Simulation summary

## Ba2GaAsO (P-1), neutral Ga interstitial, 30-atom cell
DFT (r2SCAN) results
largest host-atom relaxation distance: 1.190 angstrom

## trigonal InAuCuBi(112̄0) (P3m1), 4.3 Å film
hybrid DFT (HSE06) results
theoretical band-gap energy: 0.00 eV

## Zr₆CO₂, (10-10) film, about 15 Å thick (on the ordered crystal's own axes), with Se for the outermost O
DFT (LDA) results
DOS near EF (about ±0.2 eV): 0.857 states/eV per atom

## 2H-ScCuO₂
LDA+U results
theoretical largest eigenvalue gap in the neighborhood of the Fermi level: 2.707 eV
theoretical electronic gap between occupied and empty levels: 2.707 eV
measured: ScCuO2 (phase not stated): band gap 3.5 eV

## monoclinic CdHg₅Se₂Te₄ (Cm), neutral Se monovacancy (VSe) (next to 4 Hg), 36-atom cell
rev-vdW-DF2 results
theoretical electronic gap between occupied and empty levels: 0.000 eV

## monoclinic Mg₃ZnAl (C2/m)
OFR2 results
remark: doubtful: it includes the strain energy of another functional's geometry
enthalpy of formation: 0.02 eV per atom

## hexagonal TaAgS₂ (P6₃/mmc)
r2SCAN+D3(BJ)-ATM results
remark: doubtful: it includes the strain energy of another functional's geometry
enthalpy of formation: -0.96 eV per atom

## orthorhombic Ba₅Rh₂Au (Fmmm), Ni atom occupying an Au lattice site (NiAu), 1 in 4
hybrid DFT (HSE06) results
DOS near EF (about ±0.4 eV): 0.521 states/eV per atom

## tetragonal Ga₂Se₂Te (I4₁md), Cd atom occupying a Ga lattice site (CdGa), 1 in 12
DFT (r2SCAN) results
substitution energy E_sub: 1.04 eV

## hexagonal LaBr₃, neutral La monovacancy (VLa), 24-atom cell
DFT-PBEsol results
total spin moment per cell: 3 Bohr magnetons
highest spin moment of any atom: 0.269 Bohr magnetons

## monoclinic Nb₂Ni₇ (C2/m)
DFT (r2SCAN) results
DOS near EF (about ±0.2 eV): 0.731 states/eV per atom

## hexagonal MoAl₅ (P6₃22), Li atom occupying an Al lattice site (LiAl) (site 2 of 3), 2.5% Li
r2SCAN+D3(BJ) results
DOS near EF (about ±0.4 eV): 0.204 states/eV per atom

## monoclinic Cd₃SSeTe (Cc), Bi atom occupying a Te lattice site (BiTe), 1 in 6
r2SCAN+D3(BJ)-ATM results
remark: doubtful
total spin moment per cell: 0.333 Bohr magnetons
highest spin moment of any atom: 0.102 Bohr magnetons

## cubic Ca₂Rh₆B (Fm3̄m), neutral B monovacancy (VB), 36-atom cell, from the pure elements
DFT-PBEsol results
ΔEf: 2.71 eV

## YSc2S3 (P-3m1), (11-20) surface, 5.6 Å film
DFT (LDA) results
electron work function: 3.11 eV

## orthorhombic Sr₂Ni₄Ga₃Sn (C222), Fe atom occupying a Ni lattice site (FeNi) (site 2 of 3), 1 in 12
hybrid DFT (HSE06) results
remark: doubtful
substitution energy E_sub: 0.44 eV

## hexagonal La₅Sn₃I (P6₃/mcm)
DFT (r2SCAN) results
DOS near EF (about ±0.4 eV): 0.792 states/eV per atom

## rhombohedral InGaZnO₄ (R3m), Se atom occupying a Ga lattice site (SeGa), 1 in 4
DFT (r2SCAN) results
substitution energy E_sub: 6.15 eV

## monoclinic Ba₂AgCu(010) (P2₁/m), 9.3 Å film
DFT (r2SCAN) results
DOS near EF (about ±0.2 eV): 0.778 states/eV per atom

## tetragonal NiAl₈ (I4/mmm), neutral Al monovacancy (VAl) (next to 11 Al and 1 Ni), 27-atom cell, Ni-rich
DFT-PBEsol results
remark: doubtful
ΔEf: 0.78 eV

## tetragonal TaMo₈(100) (I4/mmm), 9.4 Å film
DFT-PBEsol results
specific surface energy: 3.66 J m-2

## Al2AsSb (I-42d), Ga substituting for Al, 12.5% Ga
hybrid DFT (HSE06) results
length of lattice vector a: 5.929 angstrom
unit cell dimension c: 11.80 angstrom
mean dopant-site bond length (CN = 4): 2.566 angstrom
change in cell volume per atom: -0.067 %

## Ca8As5P (I-4), neutral Ca vacancy (site 1 of 2), 28-atom cell, from the pure elements
DFT (r2SCAN) results
ΔEf: 2.97 eV

## tetragonal GeSi₂(110) (I4₁/amd), 5.5 Å film, hydrogen-capped
HISS results
remark: doubtful: the cells may differ in a second way, such as a distortion that only some of them made, so their differences needn't come from the stated change
E_vac − E_VBM: 5.98 eV